First-principles data

Formula, Symmetry, System, Functional, Result
CrNbSe3S, -, sheet, PBEsol, nearest-neighbor distance averaged over all atoms 2.421 Å; vertical distance between the top and bottom atoms 3.300 Å; lattice constant a 3.379 Å; lattice parameter b 5.736 Å; average distance between Se and its 3 nearest neighbours 2.535 Å; average distance between S and its 3 nearest neighbours 2.363 Å
InGaNAs, "P3m1, No. 156", -, PBE, lattice constant a 3.807 Å; unit-cell edge length c 6.271 Å; ρ_calc 5.769 g/cm3; nearest-neighbor distance averaged over all atoms 2.159 Å; smallest interatomic separation 1.969 Å